Calculated properties

Q: What does optB88-vdW on rev-vdW-DF2 geometries give for an ordered monolayer of the phosphonic acid C11H25O3P (R-PO(OH)2 → RPO3H* + ½ H2, R = undecyl) on bare Cu(100) (4.51 molecules per nm², 2 per cell) (remark: this kind of calculation missed its lab check; such changes were mostly too negative; noisy by about 0.05 eV)?
A: The WF shift vs. uncoated substrate is -0.83 eV.